Crystal & Space group & Functional & Result \\
\hline
Ba$_{3}$P$_{14}$ & P2$_{1}$/c & r2SCAN+rVV10 & density 3.30 g/cm^3; energy relative to the most stable decomposition products -7 meV/atom; E$_{coh}$ 3.94 eV/atom \\
Sc$_{3}$TiO$_{6}$ & R3 & r2SCAN meta-GGA & density 4.06 g/cm^3; energy relative to the most stable decomposition products 58 meV/atom; E$_{coh}$ 7.01 eV/atom \\
V$_{3}$GeC & Cmcm & r2SCAN meta-GGA & density 6.63 g/cm^3; energy relative to the most stable decomposition products -3 meV/atom; E$_{coh}$ 5.64 eV/atom; DOS(E$_{F}$) 0.55 per eV per atom \\
K$_{2}$SeBr$_{6}$ (potassium hexabromoselenate) & Fm$\bar{3}$m & r2SCAN+rVV10 & density 3.81 g/cm^3; energy relative to the most stable decomposition products 8 meV/atom; E$_{coh}$ 2.50 eV/atom \\
MgPd & P4/mmm & r2SCAN meta-GGA & density 6.93 g/cm^3; E$_{coh}$ 3.62 eV/atom; DOS(E$_{F}$) 0.323 per eV per atom \\
ScInTe2 & R-3m & r2SCAN+rVV10 & density 5.72 g/cm^3; energy relative to the most stable decomposition products 21 meV/atom; E$_{coh}$ 3.96 eV/atom; DOS(E$_{F}$) 0.13 per eV per atom \\
RhB (rhodium monoboride) & P6$_{3}$/mmc & r2SCAN meta-GGA & density 9.35 g/cm^3; energy relative to the most stable decomposition products -64 meV/atom; E$_{coh}$ 6.25 eV/atom; DOS(E$_{F}$) 0.13 per eV per atom \\
Fe$_{3}$Ni$_{4}$Ga & I4/mmm & r2SCAN meta-GGA & density 8.58 g/cm^3; energy relative to the most stable decomposition products 24 meV/atom; E$_{coh}$ 4.59 eV/atom; DOS(E$_{F}$) 0.50 per eV per atom \\